First-principles data

Calculations on a Ga dangling bond with N_3 back-bonding and an added Br, near the SiO2/GaN interface on the polar faces (distance from interface 1 0.7 Å, within GaN, (0001) Ga-face in contact with SiO2) with r²SCAN (remark: one site in one model; a lower structure may be missing; the passivant also bonds to other atoms; the passivant doesn't stay bonded at the defect; the defect moves or rebonds away from this site; the same calculation in HSE06 missed its lab check) yield a (+2/0) charge transition level above the VBM of GaN of 0.01 eV.